Computed values

Formula, Space group, System, Functional, Theoretical band gap Eg [eV]
TiV3O8, P2/m, -2.25% biaxial strain in the (001) plane, revPBE, 0.00